Calculated properties

compound & space group & case & method & remark & near-Fermi-level density of states (DOS, window half-width ≈ 0.4 eV) [states/eV per atom] \\
\hline
RuRhPtAl3 & Amm2 & - & HISS & - & 0.155 \\
Ir2NiZr & P4/mmm & Hf-for-Zr substitution, 12.5% Hf substitution & PBEsol & - & 0.772 \\
D022 VAl3 & I4/mmm & Mn substituting for Al (site 1 of 2), 6.67% Mn & HSE06 & doubtful: the average over energy may be far from the value at the Fermi level itself, and can even change the other way & 0.168 \\
MoN6W5 & P3m1 & neutral W vacancy (site 5 of 5), supercell of 48 atoms & optPBE-vdW & - & 0.613 \\